First-principles data

KLi2Sb (space group Pmmn, No. 59) / HSE06 hybrid DFT / hole mass (harmonic mean over directions) 0.365 m_e